Calculated properties

Within BLYP, Sr2ZnPAs [Cmc21] is found to have a V/N of 28.1 Å3/atom.

Within BLYP+D3, MgCs$_{2}$GeS$_{4}$ [I$\bar{4}$2m, #121] is found to have an elastic constant C$_{13}$ of 4.14 GPa, an elastic constant C$_{33}$ of 86.48 GPa, an elastic constant C$_{44}$ of 2.75 GPa, a Poisson's ratio ν$_{H}$ in the Hill approximation of 0.330, a longitudinal sound velocity v$_{l}$ (polycrystalline) of 3.126 km s⁻¹ and a polycrystalline shear wave velocity of 1.575 km s⁻¹.

Within GGA-PBEsol, the Co-Sn compound Co$_{7}$Sn [Fm$\bar{3}$m, #225] is found to have a compression modulus of 205 GPa.

Within mBJ, PbBi2HfO6 [R3] is found to have a computed bandgap energy of 3.10 eV.

W2Mo2Ni [P1] (-1.5% biaxial strain in the (001) plane) was studied in r²SCAN, where its density of states within about 0.2 eV of the Fermi energy equals 0.979 states/eV per atom, its strain energy E$_{s}$ equals 6.513 meV atom⁻¹ and its average in-plane stress (σ$_{xx}$ + σ$_{yy}$)/2 (tensile > 0) equals -4.371 GPa.

Within SOGGA, BaAg2SiSe2Te2 [Fmm2] (remark: without LO-TO splitting) is found to have a highest-frequency Γ mode without LO–TO splitting of 412 cm⁻¹.

Within GGA-PBEsol, titanium cadmium bismuth arsenide (Ti$_{15}$Cd$_{6}$Bi$_{2}$As) [Fmmm, #69] is found to have a V/N of 17.5 Å3/atom.

paramontroseite VO$_{2}$ (-0.8% biaxial strain in the (010) plane) was studied in GGA-PBEsol, where its density of states within about 0.4 eV of the Fermi energy equals 0.513 states/eV per atom, its DOS spin polarization near E$_{F}$ equals 85.31 %, its max. atomic spin moment m$_{s}$ equals 0.768 μ_B, its strain energy E$_{s}$ equals 0.724 meV atom⁻¹ and its average in-plane stress (σ$_{xx}$ + σ$_{yy}$)/2 (tensile > 0) equals -1.408 GPa.

zirconium ruthenium silicide (ZrRu$_{5}$Si$_{4}$) [P4/mmm, #123] was studied in HISS, where its V/N equals 13.0 Å3/atom.

NbW2Ge2Si4 [Fmm2] (-2.25% uniaxial strain along [010]) was studied in r²SCAN, where its a equals 4.652 Å, its b-axis lattice constant equals 7.855 Å, its unit-cell parameter c equals 13.93 Å, its crystallographic density D$_{x}$ equals 9.374 g/cm^3, its mean distance to the closest neighbouring atom equals 2.599 Å and its shortest Si nearest-neighbour distance equals 2.568 Å.

the Ag-Cu compound Ag$_{9}$Cu [P4/m, #83] (-3% biaxial strain in the (100) plane) was studied in r²SCAN, where its unit-cell parameter c equals 3.921 Å, its crystallographic density D$_{x}$ equals 10.46 g/cm^3, its mean distance to the closest neighbouring atom equals 2.765 Å, its shortest Ag nearest-neighbour distance equals 2.733 Å, its d$_{max}$ from Ag to its first coordination shell equals 3.003 Å and its ε$_{zz}$ (z normal to the (100) plane) equals 4.160 %.

Within GGA-PBEsol, the Nb-Os-Sn compound Nb$_{2}$Os$_{3}$Sn$_{2}$ [R3m, #160] (-1% uniaxial strain along [0001]) is found to have a V/N of 17.5 Å3/atom.

Within HSE, YLuH2O2S2 [Pm] (+2.4% biaxial strain in the (001) plane, other dimensions held) is found to have an E$_{onset}$ (α = 10 μm⁻¹) of 4.716 eV, a reflectivity at 589 nm of 13.51 %, a n at 589 nm of 2.162, an extinction coefficient at 589 nm of 0.000, a n at 193 nm of 2.484 and an extinction coefficient at 193 nm of 1.515.

tantalum tungsten sulfide (TaW$_{3}$S$_{8}$) [P$\bar{6}$m2, #187] was studied in HSE (remark: doubtful: it includes the strain energy of another functional's geometry), where its formation enthalpy equals -0.92 eV per atom.

WIrNi4 [F-43m] (-1.5% biaxial strain in the (001) plane, other dimensions held) was studied in MACE-MPA-0 (machine-learned potential), where its strain energy E$_{s}$ equals 13.12 meV atom⁻¹ and its average in-plane stress (σ$_{xx}$ + σ$_{yy}$)/2 (tensile > 0) equals -12.16 GPa.

lanthanum iridium oxide (La$_{6}$IrO$_{12}$) [R$\bar{3}$, #148] was studied in B1WC, where its max. atomic spin moment m$_{s}$ equals 0.564 μ_B.

Within r²SCAN, the Ca-Ag-Sn compound CaAgSn$_{2}$ [P4/nmm, #129] (remark: without LO-TO splitting) is found to have a highest-frequency Γ mode without LO–TO splitting of 194 cm⁻¹.

lead zirconium titanium oxide (Pb$_{3}$ZrTi$_{2}$O$_{9}$) [Pm, #6] was studied in revTPSS (remark: doubtful: it includes the strain energy of another functional's geometry), where its formation enthalpy equals -2.38 eV per atom.

the Rh-Sn compound RhSn$_{4}$ [P3$_{1}$21, #152] (at 2 GPa) was studied in GGA-PBEsol, where its V/N equals 22.3 Å3/atom.

Within GGA-PBEsol, magnesium mercury sulfide (MgHg$_{2}$S$_{3}$) [Cm, #8] (remark: doubtful: it relaxed to a cell whose proportions differ from the given one's by over 8%) is found to have a compression modulus of 59 GPa.

vanadium nickel germanide (VNiGe) [P$\bar{6}$m2, #187] (+3% shear strain between [0001] and [1-100]) was studied in DFT-LDA, where its computed bandgap energy equals 0.00 eV.

zirconium tin telluride (ZrSnTe$_{10}$) [Amm2, #38] (at 2 GPa) was studied in r2SCAN+rVV10, where its computed bandgap energy equals 0.00 eV.

Within LAK, HfFe4Co [F-43m] is found to have a density of states within about 0.2 eV of the Fermi energy of 0.754 states/eV per atom, a DOS spin polarization near E$_{F}$ of -52.14 % and a max. atomic spin moment m$_{s}$ of 2.635 μ_B.

Within rev-vdW-DF2, MoWS$_{2}$Se$_{2}$ [R3m, #160] is found to have a V/N of 19.1 Å3/atom.